DFT results

[r²SCAN] orthorhombic In2ScY2 (space group Immm, No. 71): shortest Sc–In bond length = 2.92 Å, shortest Y–In bond length = 3.27 Å
[r²SCAN+rVV10] triclinic Cl12Cu5Pd (space group P-1, No. 2): shortest Cu–Cl bond length = 2.26 Å, shortest Pd–Cl bond length = 2.31 Å
[r²SCAN+rVV10] trigonal Cl9K3Sb2 (space group P-3m1, No. 164): shortest Sb–Cl bond length = 2.51 Å, shortest K–Cl bond length = 3.50 Å
[r²SCAN] NaAgHfF6 (space group P-31c): shortest Hf–F bond length = 2.01 Å, shortest Na–F bond length = 2.29 Å, shortest Ag–F bond length = 2.48 Å
[r²SCAN] triclinic Ca2N2Se (space group P-1, No. 2): distance between nearest nitrogen atoms = 1.25 Å, shortest Ca–N bond length = 2.33 Å, shortest Ca–Se bond length = 2.89 Å
[r²SCAN] Ca2AgWO6 (space group P1): shortest W–O bond length = 1.86 Å, shortest Ag–O bond length = 2.12 Å, shortest Ca–O bond length = 2.26 Å
[r²SCAN] tetragonal CaCoMnSi2 (space group I-4m2, No. 119): shortest Co–Si bond length = 2.35 Å, shortest Mn–Si bond length = 2.35 Å, shortest Ca–Si bond length = 3.06 Å
[r²SCAN] rhombohedral GaNiRh2Sc4 (space group R-3m, No. 166): shortest Sc–Ni bond length = 2.72 Å, shortest Sc–Rh bond length = 2.73 Å, shortest Sc–Ga bond length = 2.83 Å
[r²SCAN] trigonal MoTaW (space group P3m1, No. 156): shortest W–Mo bond length = 2.75 Å, shortest Ta–Mo bond length = 2.76 Å
[r²SCAN] cubic Ge6Ir7Mg4 (space group Im-3m, No. 229): shortest Ir–Ge bond length = 2.50 Å, shortest Mg–Ir bond length = 2.86 Å
[r²SCAN] rhombohedral Ba6N6OW2 (space group R-3, No. 148): shortest W–N bond length = 1.85 Å, shortest Ba–O bond length = 2.70 Å
[r²SCAN] monoclinic H4Mg2Pd (space group C2/c, No. 15): shortest Pd–H bond length = 1.67 Å, shortest Mg–H bond length = 1.98 Å
[r²SCAN+rVV10] triclinic C11H17N5S2 (space group P-1, No. 2): shortest C–H bond length = 1.08 Å, shortest C–N bond length = 1.16 Å, distance between nearest nitrogen atoms = 1.33 Å, shortest N–S bond length = 1.64 Å, shortest C–S bond length = 1.77 Å
[r²SCAN] monoclinic Bi4Br2O5 (space group P2_1, No. 4): shortest Bi–O bond length = 2.08 Å, shortest Bi–Br bond length = 3.10 Å
[r²SCAN] tetragonal Pd4RhSn3Sr2 (space group P-4m2, No. 115): shortest Pd–Sn bond length = 2.64 Å, shortest Rh–Pd bond length = 2.71 Å, shortest Sr–Pd bond length = 3.30 Å
[r²SCAN+rVV10] trigonal BiCs3Se9U2 (space group P-3m1, No. 164): shortest U–Se bond length = 2.62 Å, shortest Bi–Se bond length = 2.86 Å, shortest Cs–Se bond length = 3.81 Å
[r²SCAN] rhombohedral Ba3Pt7Sn2 (space group R-3m, No. 166): shortest Pt–Sn bond length = 2.66 Å, distance between nearest platinum atoms = 2.82 Å, shortest Ba–Pt bond length = 3.37 Å, shortest Ba–Sn bond length = 3.39 Å
[r²SCAN] monoclinic Cs2O19Si8Zn2 (space group C2, No. 5): shortest Si–O bond length = 1.59 Å, shortest Zn–O bond length = 1.91 Å, shortest Cs–O bond length = 3.02 Å
[r²SCAN] orthorhombic Lu2O4Pd (space group Cmce, No. 64): shortest Pd–O bond length = 2.04 Å, shortest Lu–O bond length = 2.17 Å
[r²SCAN] rhombohedral AmK6O6 (space group R-3, No. 148): shortest Am–O bond length = 2.11 Å, shortest K–O bond length = 2.62 Å
[r²SCAN] cubic CoRhZnZr (space group F-43m, No. 216): shortest Co–Zn bond length = 2.67 Å, shortest Zr–Co bond length = 2.67 Å, shortest Zr–Rh bond length = 2.67 Å
[r²SCAN] orthorhombic Ni2P3Sr3 (space group Cmcm, No. 63): shortest Ni–P bond length = 2.30 Å, shortest Sr–P bond length = 2.95 Å
[r²SCAN] monoclinic K4Sn9 (space group P2_1/c, No. 14): distance between nearest tin atoms = 2.94 Å, shortest K–Sn bond length = 3.48 Å
[r²SCAN+rVV10] monoclinic BaGeP2 (space group C2/c, No. 15): shortest Ge–P bond length = 2.32 Å, shortest Ba–P bond length = 3.15 Å